[r²SCAN] monoclinic hafnium oxide [No. 14], P(Hf), charge -1, P relaxed off the site: off-center displacement of P = 0.59 Å
[r²SCAN] ZnO (zinc oxide), P(O), neutral, 1 unpaired electron: off-center displacement of P = 0.04 Å
[r²SCAN] cassiterite (tin dioxide), P(Sn), charge +1: off-center displacement of P = 0.00 Å
[r²SCAN] alpha-alumina [No. 167], P(Al), charge -2, P relaxed off the site: off-center displacement of P = 0.85 Å
[r²SCAN] α-gallium oxide [No. 167], P(Ga), charge +2: off-center displacement of P = 0.16 Å
[r²SCAN] Ge (germanium), P(Ge), charge +1: off-center displacement of P = 0.00 Å
[r²SCAN] c-boron nitride, P(B), charge +2: off-center displacement of P = 0.00 Å
[r²SCAN] AlN (aluminum nitride), P(N), charge +1, 1 unpaired electron: off-center displacement of P = 0.05 Å